Simulation summary

r2SCAN gives ScHf₂Rh₅ (space group Pbam, orthorhombic) an absorption cross section per unit volume of a small sphere in water from 400 to 700 nm of 12 μm²/μm³ and an absorption cross section per unit volume of a small sphere in water from 700 to 1350 nm of 4.6 μm²/μm³.
r2SCAN predicts that PdAgAl₂ (space group Fm3̄m, cubic) has an absorption cross section per unit volume of a small sphere in water from 400 to 700 nm of 16 μm²/μm³ and an absorption cross section per unit volume of a small sphere in water from 700 to 1350 nm of 8.2 μm²/μm³.
r2SCAN gives Sc₂Co₃Sn (space group P6₃/mmc, hexagonal) an absorption cross section per unit volume of a small sphere in water from 400 to 700 nm of 16 μm²/μm³ and an absorption cross section per unit volume of a small sphere in water from 700 to 1350 nm of 4.2 μm²/μm³.
r2SCAN gives LaMgZnGe₂ (space group I4̄m2, tetragonal) an absorption cross section per unit volume of a small sphere in water from 400 to 700 nm of 13 μm²/μm³ and an absorption cross section per unit volume of a small sphere in water from 700 to 1350 nm of 4.6 μm²/μm³.